Relaxed structures from a DFT study of an O vacancy near the interface of amorphous La2O3 on amorphous SiO2

They can include metastable forms and reference structures, such as a clean host or a free molecule. Learned potentials proposed many of the starting structures, and made any amorphous part.

A periodic cell (La36O123Si35, charge +1, net moment 1 μB), relaxed in r2SCAN:
194
Lattice="11 0 0 0 11 0 0 0 26.0342" pbc="T T T"
O 4.546 5.787 0.033
La 4.899 10.461 0.026
Si 1.344 3.892 0.071
O 5.736 8.105 0.269
O 0.923 8.199 0.333
La 1.329 0.857 0.458
O 7.405 10.842 0.568
O 9.965 0.445 0.811
La 8.697 2.981 0.754
O 2.724 3.357 0.821
O 0.106 3.303 0.938
La 10.308 6.445 0.872
O 3.014 10.435 1.071
La 2.782 7.043 1.369
O 6.064 3.27 1.549
O 8.75 5.002 2.158
La 7.243 8.997 2.431
O 5.384 10.583 2.421
O 0.866 6.105 2.58
O 9.521 8.368 2.603
O 8.589 2.044 2.849
La 6.447 5.313 2.798
O 1.299 0.92 2.947
O 4.085 5.753 2.947
La 10.041 0.049 3.28
La 2.729 3.845 3.269
La 6.344 1.542 3.429
O 2.649 8.302 3.386
La 3.157 10.605 3.443
O 6.384 7.507 4.016
O 4.028 2.235 4.133
La 9.683 3.925 4.14
La 0.204 7.612 4.207
O 7.887 10.326 4.338
O 6.955 4.006 4.559
O 1.027 3.686 4.829
O 10.138 1.696 5.038
La 3.991 7.182 4.956
O 0.273 9.883 4.993
O 10.045 5.771 5.611
La 1.292 1.53 5.694
O 3.588 4.987 5.677
O 6.212 1.337 5.815
O 3.04 10.649 5.917
La 7.392 8.552 6.035
O 1.795 7.397 6.13
La 5.301 3.467 6.181
La 8.437 0.995 6.412
La 1.412 5.137 6.728
O 5.246 8.197 6.845
La 1.321 9.493 7.084
O 8.695 3.045 7.606
O 7.368 10.314 7.64
La 4.857 10.675 7.573
O 1.571 2.786 7.67
La 8.765 5.557 7.719
O 10.543 0.239 7.817
O 8.774 7.876 7.778
O 6.24 4.969 8.018
O 4.988 2.072 8.329
O 10.869 5.125 8.557
O 2.769 10.278 8.655
La 4.894 6.782 8.914
O 2.86 5.525 9.007
La 10.584 2.607 9.074
La 9.231 9.772 9.152
La 7.011 2.962 9.3
La 3.154 3.028 9.411
O 5.042 9.081 9.834
O 8.819 1.377 10.085
O 8.468 4.652 10.122
La 0.921 5.995 10.39
O 10.975 8.404 10.447
O 1.053 3.623 10.718
La 2.943 10.063 10.853
O 2.675 1.327 10.99
O 5.955 6.555 11.149
O 8.455 9.804 11.403
O 6.494 2.467 11.613
O 4.122 3.848 11.608
La 6.329 8.83 11.687
La 8.005 5.338 12.153
La 8.457 1.119 12.267
O 4.928 10.64 12.386
Si 5.346 3.196 12.472
La 1.909 2.661 12.627
La 10.258 8.731 12.621
O 10.578 6.226 12.671
La 4.271 6.055 12.861
O 10.981 1.409 12.978
O 1.572 9.686 12.994
O 1.927 5.141 13.13
O 8.83 3.358 13.243
O 5.965 4.464 13.269
O 8.142 7.613 13.337
O 4.589 2.115 13.459
Si 4.764 0.504 13.721
Si 0.547 5.625 13.828
O 5.653 7.689 13.912
O 9.491 10.639 14.014
O 3.363 0.145 14.449
Si 10.594 0.737 14.418
Si 2.063 10.159 14.448
O 6.126 0.346 14.624
O 10.821 4.401 14.631
Si 7.118 7.741 14.601
Si 9.473 3.458 14.713
O 0.915 6.802 14.933
O 0.89 0.061 15.16
O 9.944 1.998 15.273
O 2.511 8.847 15.305
O 3.509 6.31 15.416
O 7.336 9.134 15.41
O 8.33 4.098 15.692
O 7.44 6.566 15.676
Si 2.215 7.332 15.741
Si 6.709 10.522 15.911
O 5.668 4.751 16.19
Si 7.269 5.125 16.367
Si 4.25 5.393 16.608
O 7.824 0.385 16.704
O 5.449 10.263 16.895
O 3.136 4.274 16.968
O 2.088 7.324 17.354
O 0.972 2.884 17.734
O 4.485 6.408 17.846
Si 8.291 1.149 18.046
O 7.624 5.164 17.959
O 9.9 1.329 18.129
O 7.574 2.596 18.174
Si 2.384 3.522 18.191
Si 3.338 7.426 18.403
Si 5.188 9.884 18.439
O 3.916 8.909 18.512
O 3.399 2.363 18.66
Si 10.762 2.546 18.767
O 9.768 3.823 18.934
Si 8.147 3.941 18.889
O 6.532 9.167 19.04
O 4.838 0.223 19.279
O 7.856 0.362 19.379
O 1.964 4.543 19.386
Si 3.763 1.292 19.812
O 2.874 6.94 19.845
Si 7.601 9.916 20.012
O 0.39 2.17 20.221
O 9.044 9.208 20.245
O 2.433 0.509 20.296
O 7.6 4.066 20.406
Si 2.514 5.531 20.539
O 4.396 2.152 21.038
Si 1.103 0.999 21.097
O 3.852 4.816 21.088
O 0.339 8.211 21.207
O 0.03 10.807 21.193
Si 10.255 9.405 21.33
O 6.813 10.106 21.405
O 1.493 5.93 21.743
Si 4.39 3.529 21.882
Si 7.443 3.822 21.988
Si 1.341 7.482 22.255
O 2.869 8.087 22.257
O 5.871 3.855 22.401
O 1.631 1.543 22.531
O 8.015 2.371 22.473
O 8.139 5.016 22.81
O 9.546 9.379 22.773
Si 6.304 10.078 22.902
O 4.751 9.684 23.134
O 3.481 3.346 23.216
Si 3.871 8.354 23.475
O 6.386 0.545 23.581
Si 2.444 2.188 23.779
O 4.91 7.178 23.841
O 0.819 7.765 23.758
O 7.168 9.019 23.765
Si 7.566 1.649 23.865
Si 8.75 8.693 23.969
O 8.986 7.117 24.083
Si 8.304 5.651 24.285
O 8.812 0.853 24.552
O 1.334 2.961 24.702
O 0.963 10.342 24.74
O 3.366 1.326 24.794
O 3.035 8.652 24.849
O 6.995 2.701 24.919
Si 1.328 8.823 24.946
O 6.859 5.911 25.022
O 9.224 4.854 25.298
Si 5.535 6.825 25.325
O 9.185 9.312 25.396
La 4.874 3.513 25.68
O 1.356 5.47 25.918
Si 8.841 10.843 25.872

A periodic cell (La36O123Si35, charge +2), relaxed in r2SCAN:
194
Lattice="11 0 0 0 11 0 0 0 26.0342" pbc="T T T"
La 4.926 10.498 0.043
O 4.716 5.816 0.274
O 5.814 8.171 0.294
La 1.349 0.893 0.361
O 0.935 8.199 0.353
O 7.436 10.883 0.623
O 2.761 3.393 0.702
O 9.995 0.475 0.821
La 8.749 3.017 0.771
O 0.175 3.368 0.911
La 10.295 6.468 0.876
O 3.007 10.477 1.048
La 2.776 7.066 1.388
O 5.997 3.222 1.516
O 8.703 4.97 2.195
La 7.298 9.013 2.449
O 9.524 8.256 2.527
O 5.354 10.636 2.456
O 0.898 6.107 2.555
La 6.289 5.324 2.675
O 1.362 1.109 2.885
O 8.577 2.064 2.892
La 2.306 3.892 3.094
O 3.942 5.622 3.194
La 10.144 0.145 3.281
O 2.693 8.32 3.349
La 6.407 1.577 3.352
La 3.071 10.586 3.4
O 6.336 7.504 3.947
La 0.15 7.594 4.22
La 9.397 4.056 4.326
O 6.808 3.968 4.43
O 8.036 10.262 4.377
O 3.497 2.633 4.636
O 0.409 9.867 4.846
O 0.857 4.067 4.943
O 10.226 1.768 5.002
La 4.067 7.273 4.99
O 9.395 6.167 5.544
O 6.224 1.331 5.701
La 1.417 1.764 5.662
O 3.079 10.742 5.877
La 7.59 8.393 6.014
La 5.223 3.504 6.118
O 1.725 7.448 6.12
La 8.537 0.949 6.355
O 3.956 5.5 6.516
O 5.431 8.196 6.835
La 1.621 5.231 6.914
La 1.437 9.577 7.049
La 4.987 10.773 7.298
O 8.776 3.057 7.474
O 7.422 10.368 7.634
O 1.603 2.847 7.719
O 10.636 0.161 7.767
La 8.77 5.606 7.863
O 8.704 7.892 8.016
O 6.349 4.854 8.09
O 4.988 2.046 8.225
O 10.966 5.28 8.582
O 3.207 9.832 8.635
La 4.885 6.54 8.675
La 10.571 2.705 9.127
La 7.066 2.833 9.201
O 2.884 5.446 9.183
La 9.287 9.835 9.198
La 3.182 2.895 9.463
O 8.863 1.296 10.05
O 8.684 4.386 10.087
La 1.019 5.976 10.482
O 0.269 8.663 10.535
O 1.052 3.633 10.739
O 2.528 1.231 10.949
O 6.315 6.557 10.914
La 2.576 9.84 10.873
O 3.832 7.836 11.256
O 8.398 9.77 11.424
O 6.507 2.532 11.521
O 4.079 3.821 11.581
La 6.294 8.677 11.76
La 8.024 5.274 12.056
O 4.98 10.636 12.211
La 8.426 1.102 12.263
Si 5.354 3.226 12.417
La 1.917 2.617 12.631
O 10.548 6.263 12.64
La 4.192 6.132 12.725
La 10.2 8.751 12.686
O 10.968 1.409 12.961
O 1.878 5.175 13.057
O 1.465 9.602 13.081
O 5.953 4.523 13.17
O 8.791 3.311 13.252
O 8.097 7.59 13.318
O 4.65 2.087 13.382
Si 4.792 0.459 13.573
Si 0.514 5.652 13.801
O 5.648 7.683 13.895
O 9.502 10.655 14.039
O 3.368 0.106 14.274
Si 10.607 0.763 14.422
O 6.122 0.251 14.523
Si 2.058 10.155 14.464
O 10.78 4.434 14.594
Si 7.106 7.709 14.613
Si 9.451 3.46 14.71
O 0.909 6.836 14.89
O 0.932 0.129 15.157
O 9.973 2.022 15.277
O 3.491 6.316 15.366
O 2.523 8.874 15.351
O 7.347 9.104 15.409
O 8.313 4.081 15.698
O 7.43 6.544 15.683
Si 2.211 7.34 15.724
Si 6.698 10.502 15.866
O 5.643 4.736 16.151
Si 7.24 5.101 16.366
O 7.791 0.407 16.648
Si 4.229 5.394 16.561
O 3.108 4.283 16.924
O 5.447 10.247 16.86
O 2.072 7.301 17.334
O 0.956 2.902 17.705
O 4.472 6.407 17.801
Si 8.275 1.134 18.011
O 7.576 5.137 17.961
O 9.884 1.332 18.075
O 7.545 2.57 18.187
Si 2.374 3.529 18.158
Si 3.331 7.424 18.373
Si 5.185 9.877 18.409
O 3.906 8.91 18.473
O 3.394 2.366 18.612
Si 10.742 2.544 18.726
O 9.742 3.815 18.91
Si 8.121 3.921 18.887
O 6.514 9.152 19.039
O 4.841 0.228 19.236
O 7.878 0.314 19.336
O 1.979 4.54 19.371
Si 3.767 1.299 19.764
O 2.877 6.95 19.825
Si 7.595 9.893 20.007
O 0.373 2.156 20.176
O 2.438 0.515 20.253
O 9.029 9.174 20.281
O 7.598 4.056 20.415
Si 2.534 5.536 20.514
Si 1.099 0.991 21.043
O 4.403 2.165 20.99
O 3.893 4.838 21.047
O 0.362 8.203 21.226
O 0.036 10.791 21.152
Si 10.267 9.391 21.332
O 6.803 10.123 21.4
O 1.523 5.918 21.735
Si 4.404 3.539 21.834
Si 7.449 3.818 21.995
Si 1.368 7.464 22.263
O 2.907 8.048 22.296
O 5.873 3.839 22.416
O 1.623 1.541 22.481
O 8.024 2.369 22.488
O 8.137 5.018 22.823
O 9.595 9.391 22.797
Si 6.328 10.058 22.908
O 3.472 3.369 23.16
O 4.789 9.635 23.189
Si 3.889 8.319 23.529
O 6.415 0.519 23.613
Si 2.439 2.206 23.706
O 7.204 8.986 23.742
O 0.845 7.743 23.772
Si 7.587 1.642 23.878
O 4.881 7.117 23.961
Si 8.787 8.697 23.978
O 9.034 7.12 24.11
Si 8.337 5.658 24.289
O 8.837 0.859 24.571
O 1.317 2.989 24.62
O 3.354 1.349 24.735
O 0.957 10.321 24.735
O 7.021 2.695 24.939
O 3.044 8.652 24.89
Si 1.338 8.808 24.953
O 6.906 5.929 25.056
O 9.253 4.849 25.3
Si 5.602 6.849 25.416
O 9.18 9.326 25.419
La 4.897 3.541 25.588
O 1.404 5.516 25.864
Si 8.86 10.862 25.894
Si 1.372 3.936 25.999

A periodic cell (La36O123Si35, charge +2), relaxed in r2SCAN:
194
Lattice="11 0 0 0 11 0 0 0 26.0342" pbc="T T T"
La 4.931 10.476 0.042
O 4.7 5.81 0.254
O 5.845 8.151 0.297
La 1.34 0.878 0.351
O 0.962 8.186 0.373
O 7.428 10.855 0.6
O 2.762 3.42 0.661
O 9.994 0.433 0.819
La 8.728 2.984 0.754
O 0.165 3.288 0.896
La 10.273 6.483 0.867
O 3.03 10.526 1.066
La 2.746 6.95 1.421
O 6.02 3.239 1.505
O 8.719 4.998 2.155
La 7.282 9.02 2.469
O 5.379 10.6 2.479
O 0.83 6.086 2.568
O 9.547 8.356 2.595
La 6.351 5.31 2.706
O 1.397 1.134 2.921
O 8.582 2.049 2.858
La 2.538 3.661 3.081
O 3.992 5.592 3.201
La 10.111 0.119 3.273
La 6.34 1.586 3.394
O 2.669 8.284 3.355
La 3.087 10.595 3.417
O 6.372 7.509 4.001
O 4.014 2.406 4.243
La 9.586 4.016 4.196
La 0.231 7.642 4.204
O 8.011 10.302 4.409
O 6.959 4.035 4.49
O 1.117 3.82 4.909
O 0.471 9.956 4.878
O 10.191 1.763 5.004
La 4.06 7.23 4.988
O 9.95 5.868 5.615
La 1.316 1.628 5.737
O 6.282 1.359 5.796
O 3.09 10.778 5.922
La 5.307 3.536 6.103
O 1.788 7.461 6.127
La 7.492 8.529 6.067
La 8.527 0.99 6.389
O 3.906 5.417 6.471
La 1.509 5.208 6.825
O 5.361 8.208 6.878
La 1.462 9.539 7.091
La 4.957 10.838 7.354
O 8.793 3.058 7.533
O 1.558 2.84 7.723
O 7.391 10.361 7.675
O 10.67 0.194 7.761
La 8.825 5.594 7.779
O 8.836 7.925 7.854
O 6.377 4.899 8.028
O 4.973 2.112 8.234
O 10.956 5.265 8.603
La 4.858 6.533 8.664
O 3.196 9.872 8.669
La 10.569 2.715 9.171
La 7.064 2.888 9.213
O 2.868 5.463 9.171
La 9.313 9.839 9.184
La 3.153 2.945 9.447
O 8.848 1.301 10.054
O 8.664 4.434 10.078
La 1.022 6.002 10.468
O 0.255 8.699 10.511
O 1.052 3.67 10.76
O 2.516 1.264 10.949
O 6.301 6.574 10.893
La 2.572 9.879 10.901
O 3.819 7.858 11.266
O 8.392 9.763 11.396
O 6.502 2.547 11.526
O 4.076 3.84 11.576
La 6.277 8.686 11.749
La 8.018 5.295 12.053
O 4.975 10.658 12.205
La 8.405 1.103 12.257
Si 5.347 3.244 12.417
La 1.916 2.639 12.638
O 10.548 6.285 12.64
La 4.179 6.148 12.729
La 10.185 8.763 12.677
O 10.969 1.411 12.948
O 1.879 5.196 13.065
O 1.449 9.597 13.089
O 8.79 3.319 13.232
O 5.947 4.541 13.168
O 8.086 7.6 13.311
O 4.64 2.103 13.382
Si 4.781 0.474 13.569
Si 0.511 5.67 13.801
O 5.638 7.694 13.89
O 9.491 10.665 14.026
O 3.352 0.115 14.259
Si 10.6 0.771 14.408
O 6.107 0.261 14.523
Si 2.045 10.16 14.467
O 10.773 4.444 14.582
Si 7.096 7.717 14.607
Si 9.445 3.47 14.693
O 0.902 6.845 14.899
O 0.919 0.135 15.154
O 9.965 2.031 15.26
O 3.486 6.326 15.37
O 2.518 8.885 15.357
O 7.34 9.114 15.398
O 8.303 4.089 15.678
O 7.422 6.553 15.678
Si 2.205 7.35 15.73
Si 6.688 10.508 15.862
O 5.638 4.742 16.147
Si 7.235 5.106 16.358
O 7.785 0.409 16.64
Si 4.224 5.399 16.561
O 3.105 4.287 16.923
O 5.44 10.247 16.857
O 2.07 7.308 17.341
O 0.957 2.903 17.703
O 4.47 6.408 17.804
Si 8.275 1.133 18.002
O 7.577 5.134 17.951
O 9.884 1.332 18.059
O 7.543 2.567 18.178
Si 2.376 3.526 18.157
Si 3.33 7.424 18.38
Si 5.187 9.875 18.409
O 3.908 8.908 18.481
O 3.397 2.36 18.601
Si 10.741 2.54 18.719
O 9.741 3.811 18.905
Si 8.119 3.917 18.879
O 6.521 9.15 19.028
O 4.846 0.226 19.236
O 7.887 0.309 19.328
O 1.986 4.531 19.377
Si 3.766 1.295 19.757
O 2.874 6.945 19.828
Si 7.603 9.887 19.999
O 2.436 0.51 20.24
O 0.366 2.145 20.17
O 9.036 9.166 20.274
O 7.593 4.046 20.407
Si 2.539 5.53 20.519
Si 1.099 0.983 21.037
O 4.396 2.162 20.984
O 3.902 4.838 21.049
O 0.042 10.779 21.15
O 0.363 8.188 21.237
Si 10.271 9.379 21.331
O 6.809 10.114 21.39
O 1.528 5.906 21.741
Si 4.405 3.533 21.833
Si 7.451 3.797 21.987
Si 1.369 7.45 22.275
O 2.907 8.038 22.301
O 5.877 3.819 22.414
O 1.627 1.535 22.471
O 8.029 2.346 22.472
O 8.143 4.992 22.817
O 9.595 9.377 22.794
Si 6.33 10.046 22.897
O 3.471 3.366 23.157
O 4.79 9.63 23.174
Si 3.895 8.314 23.527
O 6.418 0.505 23.603
Si 2.436 2.202 23.702
O 7.204 8.973 23.731
O 0.856 7.724 23.788
Si 7.595 1.62 23.864
O 4.894 7.118 23.955
Si 8.783 8.676 23.969
O 9.024 7.098 24.095
Si 8.335 5.633 24.284
O 8.842 0.834 24.564
O 1.304 2.978 24.607
O 3.347 1.341 24.729
O 0.96 10.298 24.743
O 7.03 2.678 24.92
O 3.06 8.652 24.894
O 6.896 5.896 25.044
Si 1.354 8.789 24.969
O 9.254 4.836 25.298
Si 5.606 6.838 25.413
O 9.181 9.293 25.414
La 4.92 3.546 25.571
O 1.327 5.498 25.869
Si 8.858 10.83 25.886
Si 1.337 3.916 25.995

A periodic cell (La36O123Si35, charge +1, net moment 1 μB), relaxed in r2SCAN:
194
Lattice="11 0 0 0 11 0 0 0 26.0342" pbc="T T T"
La 4.923 10.488 0.074
O 4.702 5.804 0.229
O 5.803 8.162 0.276
La 1.353 0.898 0.368
O 0.934 8.197 0.351
O 7.434 10.879 0.601
O 2.748 3.385 0.683
O 9.994 0.476 0.803
La 8.736 3.014 0.772
O 0.159 3.365 0.888
La 10.294 6.457 0.876
O 2.996 10.469 1.051
La 2.782 7.042 1.38
O 5.992 3.212 1.511
O 8.707 4.966 2.171
La 7.315 9.003 2.441
O 0.898 6.081 2.542
O 9.527 8.218 2.504
O 5.347 10.622 2.45
La 6.306 5.318 2.696
O 1.381 1.133 2.853
O 8.575 2.066 2.88
La 2.359 3.863 3.094
O 3.956 5.626 3.143
La 10.146 0.163 3.27
O 2.681 8.301 3.324
La 6.401 1.557 3.383
La 3.045 10.572 3.422
O 6.357 7.497 3.921
La 0.191 7.593 4.195
La 9.451 4.058 4.306
O 8.05 10.282 4.321
O 6.836 3.98 4.441
O 3.561 2.59 4.596
O 0.48 9.895 4.759
O 0.915 4.022 4.923
O 10.253 1.773 4.982
La 4.077 7.28 4.984
O 9.518 6.104 5.526
O 6.259 1.353 5.697
La 1.446 1.75 5.661
O 3.104 10.726 5.889
La 7.59 8.445 6.019
La 5.246 3.5 6.133
O 1.737 7.443 6.093
La 8.556 1.005 6.355
O 3.967 5.49 6.422
O 5.423 8.235 6.793
La 1.634 5.227 6.91
La 1.4 9.577 7.025
La 4.989 10.69 7.404
O 8.798 3.103 7.492
O 7.483 10.338 7.501
O 10.607 0.157 7.715
O 1.601 2.823 7.706
La 8.833 5.635 7.851
O 8.815 7.921 7.949
O 6.372 4.914 8.114
O 5.03 2.05 8.222
O -0.001 5.284 8.603
O 3.069 9.832 8.61
La 4.876 6.567 8.72
La 10.607 2.777 9.142
O 2.934 5.319 9.056
La 7.079 2.876 9.21
La 9.265 9.857 9.18
La 3.197 2.854 9.445
O 8.902 1.337 10.037
O 8.64 4.45 10.12
La 1.205 6.02 10.534
O 0.227 8.773 10.561
O 1.113 3.638 10.75
O 2.517 1.191 10.938
La 2.556 9.786 10.857
O 6.13 6.6 11.073
O 3.176 7.406 11.174
O 6.523 2.46 11.525
O 8.439 9.811 11.467
O 4.115 3.789 11.563
La 6.378 8.791 11.758
La 8.015 5.311 12.088
La 8.506 1.151 12.249
O 4.808 10.484 12.342
Si 5.374 3.176 12.409
La 1.959 2.589 12.622
O 10.603 6.27 12.642
La 4.231 6.118 12.736
La 10.247 8.77 12.699
O 10.98 1.447 13.023
O 1.898 5.1 13.138
O 1.485 9.691 13.12
O 5.985 4.45 13.186
O 8.818 3.361 13.259
O 8.13 7.587 13.338
O 4.639 2.035 13.351
Si 4.739 0.42 13.638
Si 0.533 5.645 13.821
O 5.654 7.701 13.906
O 9.497 10.683 14.061
O 3.343 0.181 14.436
O 6.111 0.242 14.535
Si 10.594 0.787 14.47
Si 2.042 10.203 14.531
Si 7.111 7.718 14.609
Si 9.445 3.492 14.732
O 10.748 4.491 14.666
O 0.925 6.856 14.89
O 0.892 0.139 15.237
O 9.946 2.051 15.311
O 3.499 6.348 15.391
O 2.508 8.903 15.392
O 7.37 9.106 15.418
O 8.279 4.08 15.71
O 7.418 6.554 15.693
Si 2.211 7.362 15.736
Si 6.702 10.494 15.868
O 5.627 4.746 16.167
Si 7.223 5.113 16.372
Si 4.218 5.413 16.574
O 7.785 0.407 16.657
O 3.092 4.302 16.93
O 5.451 10.229 16.862
O 2.065 7.308 17.35
O 0.951 2.902 17.71
O 4.465 6.408 17.829
Si 8.269 1.138 18.013
O 7.566 5.146 17.968
O 9.878 1.331 18.086
O 7.54 2.574 18.187
Si 2.365 3.538 18.159
Si 3.321 7.429 18.388
Si 5.182 9.875 18.411
O 3.9 8.913 18.493
O 3.393 2.378 18.607
Si 10.736 2.546 18.729
O 9.737 3.818 18.908
Si 8.114 3.926 18.883
O 6.51 9.152 19.046
O 4.84 0.235 19.225
O 7.869 0.321 19.339
O 1.967 4.542 19.378
Si 3.765 1.305 19.754
O 2.86 6.954 19.837
Si 7.592 9.897 20.008
O 2.433 0.521 20.235
O 0.365 2.16 20.181
O 9.028 9.176 20.27
O 7.591 4.056 20.409
Si 2.524 5.536 20.521
Si 1.098 0.99 21.037
O 4.401 2.166 20.982
O 3.887 4.838 21.044
O 0.04 10.785 21.137
O 0.351 8.195 21.224
Si 10.264 9.389 21.326
O 6.805 10.127 21.401
O 1.515 5.915 21.744
Si 4.399 3.538 21.832
Si 7.444 3.815 21.99
Si 1.359 7.464 22.267
O 2.894 8.055 22.289
O 5.869 3.84 22.407
O 1.627 1.53 22.473
O 8.019 2.365 22.474
O 8.137 5.016 22.807
O 9.586 9.399 22.785
Si 6.32 10.064 22.907
O 3.465 3.364 23.15
O 4.78 9.64 23.166
Si 3.883 8.326 23.519
O 6.404 0.527 23.603
Si 2.436 2.201 23.704
O 7.198 8.993 23.738
O 0.836 7.748 23.771
Si 7.584 1.641 23.869
O 4.88 7.124 23.933
Si 8.781 8.699 23.968
O 9.029 7.121 24.077
Si 8.336 5.659 24.274
O 8.833 0.848 24.548
O 1.307 2.985 24.604
O 3.351 1.346 24.729
O 0.956 10.322 24.729
O 7.025 2.701 24.924
O 3.041 8.652 24.881
O 6.903 5.935 25.03
Si 1.335 8.81 24.957
O 9.25 4.849 25.282
Si 5.594 6.844 25.392
O 9.182 9.322 25.407
La 4.896 3.525 25.603
O 1.398 5.511 25.838
Si 8.859 10.86 25.88
Si 1.36 3.934 25.985

A periodic cell (La36O123Si35, charge -1, net moment 1 μB), relaxed in r2SCAN:
194
Lattice="11 0 0 0 11 0 0 0 26.0342" pbc="T T T"
Si 1.35 3.911 0.048
O 4.6 5.687 0.057
La 4.895 10.479 0.099
O 0.937 8.187 0.348
O 5.76 8.015 0.354
La 1.397 0.868 0.492
O 7.47 10.796 0.632
O 10.025 0.432 0.794
La 8.716 3.011 0.772
O 2.699 3.344 0.812
O 0.109 3.343 0.92
La 10.353 6.43 0.914
O 2.984 10.325 1.114
La 2.846 7.058 1.363
O 6.268 3.366 1.545
O 8.807 4.999 2.199
La 7.258 8.955 2.444
O 5.399 10.452 2.517
O 0.95 6.087 2.589
O 9.566 8.309 2.579
O 8.597 2.007 2.849
La 6.469 5.348 2.772
O 4.099 5.741 2.941
O 1.327 0.938 2.958
La 10.059 0.025 3.266
La 6.3 1.553 3.289
La 2.678 3.866 3.267
O 2.671 8.278 3.408
La 3.16 10.572 3.471
O 6.391 7.49 4.05
O 4.071 2.307 4.111
La 9.608 3.898 4.205
La 0.23 7.59 4.21
O 7.976 10.232 4.375
O 6.992 4.055 4.558
O 0.992 3.669 4.844
O 10.14 1.644 5.025
La 4.002 7.149 4.965
O 0.335 9.864 4.951
O 3.564 4.954 5.641
O 10.024 5.785 5.617
O 6.245 1.341 5.701
La 1.275 1.51 5.704
La 7.394 8.515 6.037
O 3.026 10.672 5.953
La 5.299 3.429 6.109
O 1.796 7.38 6.138
La 8.412 0.959 6.365
La 1.416 5.118 6.734
O 5.226 8.176 6.847
La 1.304 9.472 7.099
O 8.701 3.036 7.546
O 7.348 10.302 7.617
La 4.852 10.606 7.606
O 1.528 2.755 7.69
La 8.757 5.554 7.721
O 10.536 0.172 7.8
O 8.778 7.868 7.784
O 6.24 4.935 8.028
O 4.977 2.033 8.273
O 10.868 5.133 8.546
O 2.768 10.163 8.685
O 2.857 5.437 8.909
La 4.865 6.769 8.939
La 10.546 2.653 9.092
La 6.992 2.935 9.237
La 9.192 9.769 9.153
La 3.153 3.013 9.382
O 5.14 9.136 9.77
O 8.794 1.349 10.058
O 8.538 4.54 10.083
La 0.948 6.022 10.371
O 10.882 8.352 10.437
O 1.069 3.63 10.713
La 3.028 10.011 10.878
O 2.717 1.318 10.994
O 6.062 6.522 11.074
O 8.451 9.821 11.436
O 6.495 2.519 11.569
O 4.115 3.871 11.592
La 6.316 8.776 11.675
La 8.009 5.325 12.078
La 8.417 1.109 12.238
Si 5.357 3.245 12.446
O 5.071 10.725 12.353
La 1.932 2.65 12.598
La 10.248 8.727 12.603
O 10.614 6.227 12.65
La 4.231 6.091 12.848
O 10.943 1.466 12.943
O 1.538 9.734 12.971
O 5.991 4.507 13.232
O 1.929 5.102 13.213
O 8.794 3.364 13.251
O 8.172 7.575 13.357
O 4.634 2.159 13.463
Si 4.816 0.547 13.692
Si 0.538 5.633 13.84
O 5.678 7.643 13.948
O 9.509 10.663 14.023
O 3.399 0.142 14.369
Si 10.592 0.788 14.385
Si 2.061 10.209 14.405
Si 7.144 7.719 14.608
O 6.13 0.381 14.665
Si 9.437 3.479 14.713
O 10.75 4.466 14.671
O 0.896 6.836 14.937
O 0.931 0.168 15.115
O 9.944 2.029 15.272
O 2.46 8.911 15.313
O 3.487 6.377 15.422
O 7.351 9.137 15.391
O 8.286 4.078 15.716
O 7.479 6.587 15.733
Si 2.188 7.389 15.735
Si 6.716 10.51 15.91
O 5.646 4.797 16.178
Si 7.253 5.135 16.375
Si 4.231 5.447 16.588
O 7.829 0.359 16.725
O 5.463 10.225 16.901
O 3.123 4.323 16.96
O 2.071 7.38 17.356
O 0.974 2.915 17.712
O 4.469 6.445 17.841
Si 8.301 1.136 18.05
O 7.581 5.147 17.979
O 9.909 1.335 18.107
O 7.569 2.574 18.186
Si 2.387 3.546 18.174
Si 3.319 7.454 18.406
O 3.909 8.932 18.549
Si 5.194 9.889 18.45
O 3.403 2.373 18.613
Si 10.76 2.562 18.734
O 9.759 3.834 18.896
Si 8.134 3.927 18.889
O 6.529 9.175 19.074
O 4.848 0.249 19.259
O 7.895 0.351 19.393
O 1.979 4.538 19.397
Si 3.765 1.317 19.782
O 2.853 6.945 19.839
Si 7.609 9.917 20.041
O 0.381 2.187 20.189
O 2.431 0.537 20.261
O 9.044 9.185 20.265
O 7.624 4.036 20.415
Si 2.515 5.538 20.549
O 4.392 2.186 20.997
Si 1.095 1.016 21.064
O 3.859 4.841 21.107
O 0.033 10.812 21.135
O 0.36 8.224 21.223
Si 10.267 9.411 21.337
O 6.827 10.137 21.429
O 1.478 5.929 21.74
Si 4.394 3.538 21.886
Si 7.46 3.781 22
Si 1.35 7.479 22.279
O 2.893 8.037 22.282
O 5.884 3.84 22.383
O 1.595 1.57 22.494
O 8.018 2.316 22.457
O 8.176 4.96 22.816
O 9.567 9.43 22.779
Si 6.305 10.079 22.928
O 4.76 9.652 23.118
O 3.481 3.323 23.201
Si 3.89 8.328 23.51
O 6.369 0.547 23.608
Si 2.413 2.188 23.76
O 0.817 7.773 23.77
O 7.19 9.027 23.77
Si 7.585 1.622 23.878
O 4.924 7.161 23.899
O 9.01 7.117 23.955
Si 8.774 8.694 23.957
Si 8.348 5.658 24.269
O 8.811 0.79 24.55
O 3.296 1.277 24.745
O 1.319 2.99 24.67
O 0.964 10.341 24.756
O 7.066 2.72 24.9
O 3.032 8.641 24.856
O 6.927 5.943 25.012
Si 1.333 8.828 24.97
O 9.284 4.895 25.291
Si 5.563 6.758 25.375
O 9.212 9.273 25.398
La 4.888 3.318 25.768
O 1.393 5.488 25.898
Si 8.882 10.81 25.893
